DFT results

| Formula | Symmetry | System | Method | Remark | Result |
|---|---|---|---|---|---|
| gaseous MnCl | - | name: manganese monochloride | ωB97M-V//ωB97X-D3(BJ) | not checked against measurements | vertical IE 7.90 eV; adiabatic IE 7.76 eV; EA (vertical) 1.47 eV; adiabatic electron affinity 1.54 eV; anion vertical electron detachment energy (VEDE) 1.63 eV |
| OH-terminated α-Al2O3(0001) with a bridging-OH coverage of 15.3 per nm² | - | reaction O-Hf(NEtMe)3* + H2O → O-Hf(NEtMe)2(OH)* + HNEtMe (co-reactant's ligand exchange; following O-H* + Hf(NEtMe)4 → O-Hf(NEtMe)3* + HNEtMe; the grafted Hf is bonded to one O and two OH of the surface), 1.37 nm² cell | transition-state theory on ωB97M-V//r2SCAN+rVV10 | r2SCAN+rVV10 missed its lab check on barriers | common logarithm of the rate constant in s⁻¹ for the adsorbed reactant to cross the barrier at 300 °C 5.2; common logarithm of the rate constant in s⁻¹ for the adsorbed reactant to cross the barrier at 400 °C 6.3 |
| amorphous InGaZnO4 of low density (5.24 g/cm³) | - | Ga atom (with a share of the trapped electrons; neighbours O at 1.87, 1.91 and 1.98 Å; nearest metal In at 2.70 Å; 1.52 Å from the defect) at an O vacancy (charge 0; the missing O was bonded to 1 In, 1 Ga and 1 Zn; nearest metals Ga at 1.5 Å, In at 1.9 Å, Zn at 3.0 Å, Zn at 3.4 Å and Zn at 3.7 Å) | r2SCAN ΔSCF | not checked against measurements; a learned potential made the glass | Ga 2p XPS binding energy shift vs. the mean over Ga atoms in the defect-free film -0.11 eV |
| reaction Pt(acac)* → Pt* + acac* on Pt(111) | - | acac: acetylacetonate | RPBE//rev-vdW-DF2 | this method puts whole depositions too far uphill | reaction energy with each species adsorbed separately 1.42 eV |
| polar orthorhombic (Pca21) Hf0.5Zr0.5O2 with Ge on 3.12% of the cation sites and uncompensated vacancies on 1.56% of the O sites | - | stress-free, one quasi-random Zr16Hf15GeO63 cell, single domain, axis 1 the long one and 3 along the polarization as counted from fluorite | r2SCAN meta-GGA | not checked against measurements | e33 -1.44 C/m²; e31 -1.84 C/m²; e32 -1.69 C/m²; e15 -0.41 C/m²; e24 0.66 C/m² |
| OH-terminated amorphous SiO2 (4.1 OH nm⁻²) | - | reaction O-H* + Ru(PhEt)(Et-chd) → O-Ru(PhEt)(Et-chd·H)* (Ru(PhEt)(Et-chd) = (1-ethyl-1,4-cyclohexadiene)(ethylbenzene)ruthenium) at a full inhibitor layer of acetic acid (bound by AcOH + OH* → C2H3O2* + H2O; 3.4 per nm²), less one molecule per cell,, 1.45 nm² cell, gas at 10 Pa | transition-state theory on r2SCAN+rVV10 | not checked against measurements; a spectator ligand has slipped on or left its metal; an unconfirmed saddle; one patch of a glass that a learned potential made; the slab has a lower form; with estimated vibrations | log10(k_rev/s⁻¹) at 250 °C 6.4 |
| bare TiN(100) surface | - | reaction [C2H3O2]* + MoCp2H2 → H* + [C2H3O2]MoH(C5H5)2* (MoCp2H2 = bis(cyclopentadienyl)dihydridomolybdenum) at a full inhibitor layer of acetic acid (bound by AcOH → C2H3O2* + ½ H2; 5.6 per nm²), less one molecule per cell,, 1.78 nm² cell | rev-vdW-DF2//r2SCAN+rVV10 | not checked against measurements; from a constrained structure, not a true saddle; the constraint may raise the top | energy of the transition state with respect to the separated reactants 2.64 eV; Ea from the adsorbed state 3.64 eV |
| La- and Mo-codoped o-HfO2 (Pca2₁), La at 6.25% and Mo at 3.12% of the cation sublattice | - | stress-free, one quasi-random Hf29La2MoO64 cell, uniform polarization reversal through the tetragonal structure | HSE06 on r2SCAN+rVV10 geometries | - | calculated bandgap energy (at the transition state) 3.46 eV |
| amorphous HfO2 with 6.7 OH per nm² | - | reaction O-H* + Hf(MeCp)2Me(OMe) → O-Hf(MeCp)2(OMe)* + CH4 (Hf(MeCp)2Me(OMe) = methoxo(methyl)bis(methylcyclopentadienyl)hafnium) at a full inhibitor layer of bis(dimethylamino)dimethylsilane (bound by SiMe2(NMe2)2 + H* → SiC4H12N* + C2H7N; 1.7 per nm²), 1.19 nm² cell, gas at 10 Pa | transition-state theory on rev-vdW-DF2//r2SCAN+rVV10 | not checked against measurements; a surface atom is drawn up, over an unknown barrier; an unconfirmed saddle; one patch of a glass that a learned potential made; the separated products may be too high; with estimated vibrations | log10 of net reaction events per site per second at 150 °C, disregarding competing reactions -23.0; log10 of net reaction events per site per second at 250 °C, disregarding competing reactions -19.5; log10 of net reaction events per site per second at 350 °C, disregarding competing reactions -17.2 |
| CuAu-ordered Ga0.5Al0.5As | P-4m2, #115 | point defect Ru_Ga, an ordered alloy, with the pure elements as reservoirs | rev-vdW-DF2 with HSE06 band edges | not checked against measurements | formation energy with the Fermi level at midgap 2.52 eV; equilibrium charge state for a mid-gap Fermi level 1 e |
| surface-bound CH3NH2 on aluminum-terminated Al3Ti(110) | - | - | rev-vdW-DF2 | - | ZPE change on adsorption 0.08 eV; adsorbate net charge from Bader charge analysis -0.07 e; work function change upon adsorption at one adsorbate per 1.4 nm² -0.74 eV; harmonic ν_max of the adsorbate 3373 cm-1 |
| B1/fcc heterointerface with ZrN(001) ∥ Cu(111) | - | listed from the bottom up, matched at 8:15 surface cells, strained by up to 1.3%, close-packed rows parallel | r2SCAN meta-GGA | an idealized interface | net Bader charge of the lower ZrN layer normalised by area 2.6 e/nm²; Q_Bader/A of the upper Cu -2.6 e/nm² |
| a-In–Ga–Zn–O with cation ratio In:Ga:Zn = 4:2:3 | - | O atom (bonded to 1 In and 3 Zn at 1.89 to 2.13 Å), defect-free, quenched sample 3 | HSE06 on r2SCAN geometries | such values missed their lab check; a learned potential made the glass | NQCC C_Q for ¹⁷O -2.65 MHz |
| bare W(110) surface | - | C atom (in C4F3; bonded to 2 C, and to 3 W of the surface) of reacted hexafluorobutadiene (split into 3 × F (on W) and C4F3 (on W)), coverage 0.88 per nm² | RPBE ΔSCF on r2SCAN+rVV10 geometries | its lab check passed, but had no case like this; other products may be lower | C 1s BE (vs. EF, one-point calibration to experiment) 284.18 eV |
| an isolated pair of neutral Y and Ba atoms | - | lowest electronic state found, relative to the separate atoms | scalar-relativistic r2SCAN | not checked against measurements | interaction energy at a separation of 0.8 Å 630.6 eV; interaction energy at a separation of 0.9 Å 407.1 eV; interaction energy at a separation of 1 Å 273.6 eV; interaction energy at a separation of 1.1 Å 187.8 eV; interaction energy at a separation of 1.2 Å 130.3 eV; interaction energy at a separation of 1.3 Å 90.66 eV |
| tetragonal (P42/nmc) phase of ZrO2 doped with Er on 6.25% of cation sites, with 1.56% of the O sites vacant for charge compensation | - | stress-free, one quasi-random Zr30Er2O63 cell | r2SCAN meta-GGA | not checked against measurements; 4f levels left out | calculated bandgap energy (counting any defect levels) 4.54 eV |
| MoOI3* → MoOI2* + I* on the Si-terminated tetragonal MoSi2(112) surface | - | - | optB88-vdW//rev-vdW-DF2 | the same calculation in rev-vdW-DF2 missed its lab check; the saddle has no imaginary mode on a rigid slab; the barrier may be too low, as DFT didn't follow the whole path | forward activation barrier from the adsorbed reactant 0.31 eV |
| bare Ru(0001) surface | - | N atom (in C2H5N; bonded to 2 C, and to 2 Ru of the surface) of the adsorbed product of the step NMe2* → MeN=CH2* + H* (earlier: NMe2 is adsorbed alone), coverage 0.99 per nm² | RPBE ΔSCF on r2SCAN+rVV10 geometries | its lab check passed, but had no case like this; the product may have lower forms | N 1s BE (vs. EF, one-point calibration to experiment) 398.18 eV |
| hydroxylated (0001) slab of wurtzite ZnO (bridging OH: 5.6 nm⁻²) | - | surface Zn atom (bonded to 3 O, and to Cl of the adsorbate; 1.1 Å below the adsorbate-free surface's top heavy atom; one of 2 alike) beside the adsorbed product of the step O-H* + ZrCl4 → O-ZrCl3* + HCl, coverage 0.92 per nm² | r2SCAN ΔSCF on r2SCAN+rVV10 geometries | its lab check passed, but had no case like this; the slab has an unscreened polarization field; the product may have lower forms | Zn 2p3/2 final-state shift vs. the substrate line 0.23 eV |
| gaseous Ta(NMe2)3 | - | name: tris(dimethylamido)tantalum | B2GP-PLYP-D3(BJ)//ωB97X-D3(BJ) | - | singlet-to-triplet electronic energy change 0.41 eV |
| gaseous Ru(acac)2 | - | name: bis(acetylacetonato)ruthenium | PBE0-D3(BJ)//ωB97X-D3(BJ) | not checked against measurements; an electronic state is unsure | adiabatic IE 6.27 eV |
| aqueous conversion of [Hf(C2H5O7P2)(OH)(H2O)3] (pentagonal bipyramidal, singlet, ligand bound by 3 phosphoryl O, protonated at alcohol O and phosphoryl O) to [Hf(C2H5O7P2)(OH)(H2O)4] (dodecahedral, singlet, ligand bound by 3 phosphoryl O, protonated at alcohol O and phosphoryl O) | - | balanced by liquid water; ligand, in any protonation state: 1-hydroxyethane-1,1-diphosphonate | LC-ωPBE-D3(BJ)/SMD//B3LYP-D4 with no outer waters | not checked against measurements | ΔG⦵ at 25 °C 11.3 kJ mol⁻¹ |
| a free-standing (011) film of 8 cation layers cut from polar orthorhombic (Pca21) ZrO2 | - | polar axis c, 1×2 cell, with 1 × (O²⁻ added on the positive face and O²⁻ taken off on the negative face) per 76 Å² cell | one-shot HSE06 on r2SCAN+rVV10 orbitals and geometries | not checked against measurements | surface energy (mean of both faces) 1.46 J m⁻²; excess energy over the monoclinic bulk crystal (space group P21/c) 493.4 meV per cation; parent-crystal ΔE vs. bulk monoclinic (P21/c) 62.4 meV per cation |
| reaction HCl* + O* → OH* + Cl* on Co/Si-terminated CoSi2(110) | - | - | harmonic transition-state theory on rev-vdW-DF2 | this method missed its lab check on barriers; a lower minimum lies just before the saddle | log10 of the forward reaction rate per site in s⁻¹ at unit coverages and 200 °C 13.0; log10 of the forward reaction rate per site in s⁻¹ at unit coverages and 300 °C 13.1; log10 of the forward reaction rate per site in s⁻¹ at unit coverages and 400 °C 13.1 |